First-principles data

When TiV₂C₃ (C2/m) is calculated with r2SCAN, the average interband ε₂ between 800 and 2500 nm is 21.
When BaSrPd4In2 (P-6m2) is calculated with r2SCAN, the colour parameter L* is 76, the colour parameter a* is 0.00, the yellowness (b*) is 9 and the CIELAB chroma is 9.
When HfMn₄B₂ (Cmmm) is calculated with r2SCAN, the intraband plasma frequency is 3.27 eV, the vF,rms is 3.45 ×10⁵ m/s, the ρ0λ product is 17.5 ×10⁻¹⁶ Ω m², the smallest intraband plasma frequency is 1.59 eV, the maximum Drude plasma frequency is 4.20 eV and the ρ × λ (best axis) is 10.3 ×10⁻¹⁶ Ω m².
We ran r2SCAN+rVV10 on BaGa₂Se₄ (I422) and found that its shortest Ga–Se bond length is 2.42 Å and its shortest Ba–Se bond length is 3.37 Å.
When BaPdCu₂ (R3m) is calculated with r2SCAN, the abs(CQ) for Pd is 180 MHz and the highest nuclear quadrupole resonance frequency of palladium is 54.0 MHz.
When Nd₂(C₂O₄)(HPO₃)₂·4H₂O (P-1) is calculated with r2SCAN, the [011]-direction electron mass is 8.1 m_e and the electron effective mass m* along a direction tilted 3° from the reciprocal axis a* is 35 m_e.
We ran r2SCAN on Ca₂PtH₄ (Pmmn) and found that its r2SCAN gap without SOC is 1.16 eV.
When Y₂Ni₂Ag₃ (Cmmm) is calculated with r2SCAN, the wavelength at the reflectance minimum is 550 nm and the reflectance at the local minimum of the reflection spectrum is 52 %.
When RaHfF₆ (R-3m) is calculated with r2SCAN + spin-orbit coupling, the VB spin splitting is 0.00 meV, the linear spin-splitting coefficient for holes is 0.00 eV Å, the spin splitting of the conduction band is 0.00 meV and the conduction-band spin-splitting coefficient α is 0.00 eV Å.
When SrNpAs2 (R-3m) is calculated with r2SCAN+rVV10, the Fermi-level DOS projected onto Sr 4d orbitals (per eV per Sr atom) is 0.083, the Fermi-level DOS projected onto Np 6d orbitals (per eV per Np atom) is 0.14, the Fermi-level DOS projected onto Np 5f orbitals (per eV per Np atom) is 0.78, the Fermi-level DOS projected onto As 4s orbitals (per eV per As atom) is 0.007 and the Fermi-level DOS projected onto As 4p orbitals (per eV per As atom) is 0.12.
When C₁₀H₂₀Cl₂CuN₄O₁₀ (P-1) is calculated with r2SCAN+rVV10, the formation enthalpy is -0.62 eV/atom.
We ran r2SCAN on Zr₅Mn₄Ni (P4/mmm) and found that its intraband plasma frequency is 3.22 eV, its vF,rms is 3.19 ×10⁵ m/s, its ρ0λ product is 16.6 ×10⁻¹⁶ Ω m², its smallest intraband plasma frequency is 1.72 eV, its maximum Drude plasma frequency is 3.76 eV and its ρ × λ (best axis) is 12.3 ×10⁻¹⁶ Ω m².
We ran r2SCAN+rVV10 shifted to the HSE06 gap on Li₂IBr (P3m1) and found that its long-wavelength index of refraction is 1.75, its ε∞ is 3.07, its refractive index at 589 nm is 1.79, its long-wavelength refractive-index anisotropy is 0.007, its birefringence at a wavelength of 589 nm is 0.008 and its Abbe coefficient is 32.
When Ca2Pt5Si2 (P4/mmm) is calculated with r2SCAN, the unscreened Drude plasma energy is 3.65 eV, the lowest unscreened intraband plasma energy over electric-field directions is 3.34 eV, the lowest plasmon frequency is 13.28 eV, the quasi-static Q_LSPR (−ε1/ε2) at 633 nm is 0.26, the solar-weighted absorptance of an optically thick sample is 37 % and the daylight transmittance of a 10 nm film is 19 %.
We ran r2SCAN on Hf4CoCu (P4/mmm) and found that its mean Bader charge on hafnium atoms is 0.62 e, its mean Bader charge on cobalt atoms is -1.32 e and its mean Bader charge on copper atoms is -1.18 e.
We ran r2SCAN on LaSc₂O₄ (Fd-3m) and found that its bulk modulus K is 147 GPa.
We ran r2SCAN+rVV10 on K₂CuCl₃ (potassium trichlorocuprate(I)) (Pnma) and found that its copper electric field gradient (Vzz) is 1.59 ×10²¹ V/m², its η of the EFG at Cu is 0.97, its abs(CQ) for Cu is 8.46 MHz and its highest nuclear quadrupole resonance frequency of copper is 4.85 MHz.
When CsNpS2 (P63/mmc) is calculated with HSE06, the calculated band gap is 1.25 eV.
When Cs₂Pd(N₃)₄ (cesium tetraazidopalladate(II)) (P2₁/c) is calculated with r2SCAN + spin-orbit coupling, the Eg (r2SCAN+SOC) is 1.90 eV.
When Cs₃NbF₆ (P-1) is calculated with r2SCAN, the mean atoms-in-molecules (AIM) basin volume for Cs is 36.1 Å3, the mean atoms-in-molecules (AIM) basin volume for Nb is 13.0 Å3 and the mean atoms-in-molecules (AIM) basin volume for F is 17.1 Å3.
We ran r2SCAN+rVV10 on BaCa2BiAs (P4mm) and found that its modulus of rigidity (G) is 10.1 GPa, its Young's modulus is 27.0 GPa, its Poisson's ratio ν is 0.33, its mass density is 4.17 g/cm³, its hydrostatic bulk modulus is 25.7 GPa and its universal elastic anisotropy index is 2.5.
When LaPdGa2 (R-3m) is calculated with r2SCAN, the maximum ρλ over the transport axes is 37.3 ×10⁻¹⁶ Ω m².
When BaCa₂Zn₂Ge₂ (R-3m) is calculated with r2SCAN, the DOS at the Fermi level is 0.36 per eV per atom.
We ran r2SCAN shifted to the HSE06 gap on Rb3Pr2NdO6 (C2/m) and found that its refractive index at 589 nm normal to the ab plane is 1.83, its real part of the refractive index for E ∥ a at 589 nm is 1.92 and its refractive index nb at 589 nm is 1.92.
When Sr₂MnF₆ (P4₂/mnm) is calculated with r2SCAN+U, the mass density is 3.71 g/cm³.
When La₄SbTeS₂ (Imma) is calculated with r2SCAN+rVV10, the colour parameter L* is 55, the colour parameter a* is -3, the yellowness (b*) is -6 and the CIELAB chroma is 7.
We ran r2SCAN on Zr₂ZnB₂ (Cmmm) and found that its maximum ρλ over the transport axes is 26.4 ×10⁻¹⁶ Ω m².
When C16H12CuN8 (C2/c) is calculated with r2SCAN+rVV10, the elastic stiffness C44 is 3.8 GPa, the elastic stiffness C55 is 6.9 GPa, the elastic stiffness C66 is 3.8 GPa, the elastic stiffness C15 is 3.8 GPa, the elastic stiffness C25 is 2.1 GPa and the elastic stiffness C35 is 2.3 GPa.
When LaY₂Rh₉ (R-3m) is calculated with r2SCAN, the number of 4d electrons per rhodium atom in filled states is 8.2 and the EF-referenced center of mass of the occupied Rh 4d partial DOS is -2.51 eV.
When MnScSe3 (R-3) is calculated with r2SCAN, the manganese site moment is 3.96 Bohr magnetons, the scandium site moment is 0.10 Bohr magnetons and the selenium site moment is -0.09 Bohr magnetons.
When ErZn₃P₃ (P6₃/mmc) is calculated with r2SCAN, the electron effective mass is 0.49 m_e.
We ran r2SCAN+U on TlMgUBr6 (P-31c) and found that its bromine electric field gradient (Vzz) is -10.8 ×10²¹ V/m², its η of the EFG at Br is 0.41, its abs(CQ) for Br is 80.8 MHz and its highest nuclear quadrupole resonance frequency of bromine is 41.5 MHz.